DFT results

α-cristobalite SiO2(101) with 4.9 Q³ silanols/nm², C atom (in C2H6ClO3Si; bonded to 3 H and Si) of the adsorbed product of the step O-SiMe2Cl* + O3 → O-SiMeCl(OOOMe)* (earlier: SiMe2Cl2 binds at O-H and loses Cl as HCl), at a coverage of 0.61/nm²; HSE06 ΔSCF on r2SCAN+rVV10 geometries (remark: its lab check passed, but had no case like this; the product may have lower forms); C 1s core ionization energy (relative to the vacuum level of the surface with no adsorbate, calibrated using one experimental peak): 290.16 eV
hydroxylated monoclinic HfO2(-111), with 2.3 terminal OH and 2.3 bridging OH per nm², C atom (bonded to 3 H and B; one of 2 alike) of intact adsorbed BMe3, coverage 0.76 per nm²; HSE06 ΔSCF on r2SCAN+rVV10 geometries (remark: its lab check passed, but had no case like this); C 1s core ionization energy (relative to the vacuum level of the surface with no adsorbate, calibrated using one experimental peak): 287.94 eV